First-principles data

r²SCAN gives trigonal gadolinium monoxide (space group P3m1) a shear modulus of 34 GPa and a Young's modulus of 90 GPa.
r2SCAN+U+rVV10 predicts that orthorhombic copper nitrate(010) (space group Cmc2_1) has a surface energy of 0.16 J/m².